Computed values

## C6H6ClN3O2 in No. 7
r2SCAN+rVV10 results
electron mass (at 12° from the normal to the ab plane): 2.4 m_e
electron mass (at 12° from a): 17 m_e

## Gd2MgCoO6 in No. 148
r2SCAN+U results
electron mass (in the ab plane): 11 m_e

## NaCrW2O8 in No. 13
r2SCAN+U results
electron mass (along c): 1.5 m_e
electron mass (along b): 2.2 m_e

## Rb2PuI4Cl2 in No. 2
r2SCAN+rVV10 results
electron mass (along a): 9.2 m_e

## Ag3VTe4 in No. 31
r2SCAN+rVV10 results
electron mass (along c): 1.1 m_e
electron mass (along b): 2.2 m_e
electron mass (along a): 3.2 m_e

## CaGeO3 perovskite in No. 62
r²SCAN results
electron mass (along a): 0.43 m_e
electron mass (along b): 0.52 m_e
electron mass (along c): 0.60 m_e

## ZrP2S6 in P42/m
r²SCAN results
electron mass (in the ab plane): 0.90 m_e
electron mass (along c): 0.96 m_e

## Tl2NiSnO6 in No. 5
r2SCAN+U results
electron mass (at 4° from the normal to the bc plane): 0.22 m_e
electron mass (across that direction): 0.19 m_e

## RbCu(CO3)2 in No. 148
r²SCAN results
electron mass (in the ab plane): 10 m_e
electron mass (along c): 43 m_e

## Cm2(CN2)NCl in Cmmm
r²SCAN results
electron mass (along c): 0.91 m_e
electron mass (along a): 1.1 m_e
electron mass (along b): 1.7 m_e

## C2H6BaN4O5 in P21/c
r2SCAN+rVV10 results
electron mass (at 27° from the normal to the bc plane): 35 m_e

## SrSnF6 in No. 149
r²SCAN results
electron mass (in the ab plane): 0.73 m_e
electron mass (along c): 0.68 m_e

## C9H11N3O2S in No. 9
r2SCAN+rVV10 results
electron mass (along b): 3.1 m_e
electron mass (at 4° from [101]): 5.4 m_e
electron mass (at 17° from [10−1]): 29 m_e

## RbTl2MoF6 in No. 14
r2SCAN+U results
electron mass (normal to the ab plane): 0.43 m_e
electron mass (along a): 0.65 m_e
electron mass (along b): 0.72 m_e

## BaY2PdSe4 in No. 63
r2SCAN+rVV10 results
electron mass (along a): 0.37 m_e
electron mass (along b): 1.3 m_e
electron mass (along c): 2.0 m_e

## LiU3O8 in No. 38
r2SCAN+U results
electron mass (along b): 8.2 m_e
electron mass (along c): 34 m_e
electron mass (along a): 44 m_e

## SrZnAsF in P4/nmm
r²SCAN results
electron mass (in the ab plane): 0.17 m_e
electron mass (along c): 2.6 m_e

## Ca3Cu2O5 in No. 71
r²SCAN results
electron mass (along b): 1.8 m_e
electron mass (along c): 8.6 m_e
electron mass (along a): 18 m_e

## RbNa2B6O10Cl in No. 19
r²SCAN results
electron mass (along a): 0.54 m_e
electron mass (along b): 0.57 m_e
electron mass (along c): 0.57 m_e

## C9H10ClN3O5Ru in No. 2
r2SCAN+rVV10 results
electron mass (at 14° from b): 7.2 m_e
electron mass (at 10° from a): 24 m_e

## melilite-type Sm2Be2GeO7
r²SCAN results
electron mass (in the ab plane): 0.49 m_e
electron mass (along c): 0.65 m_e

## KLiBiF6 in No. 163
r²SCAN results
electron mass (in the ab plane): 1.5 m_e
electron mass (along c): 2.9 m_e

## K3BiNp2Se6 in No. 12
r2SCAN+rVV10 results
electron mass (at 2° from a): 2.4 m_e
electron mass (at 2° from the normal to the ab plane): 5.0 m_e
electron mass (along b): 9.3 m_e

## C8H21Cl2NOPdS2 in No. 2
r2SCAN+rVV10 results
electron mass (at 12° from [011]): 17 m_e
electron mass (at 4° from [01−1]): 40 m_e